Computed values

HSE06 + transition-state theory with a kT/h prefactor run on Ga3≡N• dangling bond near the Si₃N₄/polar GaN interfaces, 0.9 Å into the GaN from interface 2, the N face, (000-1), of GaN against Si3N4, total charge 0, reaction: N• + H2 → N-H + H (remark: one path at one site in one model; the released atom ends up bonded, not free; an end point may not be fully relaxed; more than one step, with one saddle converged; not checked against measurements) finished: decadic logarithm of the forward rate constant in 1/s, corrected for zero-point energy, at 125 °C = 10.6, decadic logarithm of the forward rate constant in 1/s, corrected for zero-point energy, at 400 °C = 11.8
ωB97M-V with measured sublimation enthalpies and rev-vdW-DF2's formation energy of the solid run on the reaction Co(CO)3(NO)(g) + 3/2 Al(CH3)2Cl(g) → CoAl(s) + 1/2 AlCl3(g) + HCN(g) + 4 CO(g) + 2 H2(g) + CH4(g) (remark: this method missed its lab check) finished: Δ_rH(298 K) = -1.08 eV
r2SCAN meta-GGA run on C-type yttria, point defect Si(Y), charge -1, C1 symmetry, local vibrational mode: the highest of 3 finished: fraction of the mode's kinetic energy localized on the defect's Si atom = 0.39, fractional contribution to the mode's kinetic energy from the larger contributor of 2 oxygen atoms 1.70 Å from the defect's silicon = 0.27, fractional contribution to the kinetic energy of the mode from one oxygen atom located 1.71 Å from the defect silicon = 0.15, KE(O)/KE(mode) for O at 1.70 Å from defect Si (lower ratio of 2 such atoms) = 0.09, angle of the mode eigenvector to a ⟨111⟩ axis at the defect's silicon atom = 14 degrees
DD-PBE0 run on O_i defect in amorphous In-Ga-Zn oxide, cation ratio In:Ga:Zn = 1:2:1, at a site where it rests at charge 0 as a peroxide ion, with O bonded to In at 2.11 Å, Zn at 2.11 Å, and O bonded to Ga at 1.85 Å, In at 2.32 Å (remark: a learned potential made the glass; not checked against measurements, and a related check on crystals missed; a single hole may be bound too weakly; one site in one model) finished: acceptor level (0/-1) below E_c = 1.50 eV, double acceptor level (-1/-2) below E_c = 2.13 eV, acceptor ionization energy (0/-1) = 2.44 eV, double acceptor level (-1/-2) above E_v = 1.80 eV